Calculated properties

CrPS4 [C2/m], sheet, 1 layer by DFT-LDA -> electron affinity 5.2 eV
BN [Fmm2, No. 42], isolated sheet, 1 ML by WC -> electron affinity 1.4 eV [expt.: BN (cubic, F-43m): electron affinity = -0.3 eV]
3C-SiC [F-43m], (110) surface, 6.2 Å film, hydrogen-capped by HSE06@PBE -> electron affinity 2.3 eV
K2S3 [Cmc21], (100) surface, 7.1 Å film by DFT (PBEsol) -> electron affinity 3.0 eV
wurtzite AlAs [P6₃mc, No. 186], (101̄0)-oriented surface, d_slab = 6.9 Å by DFT (PBEsol) -> electron affinity 3.9 eV [expt.: AlAs (zincblende, F-43m): electron affinity = 3.5 eV (298 K)]
YSc3InN5 [Imm2], (010) surface, 6.9 Å film by r2SCAN meta-GGA -> electron affinity 2.7 eV
zinc-blende CuCl [F-43m], (110) surface, 5.6 Å film by DFT-LDA -> electron affinity 4.2 eV
Ga₂BiSbTe₆, isolated sheet by DFT (PBE) (remark: doubtful) -> electron affinity 4.5 eV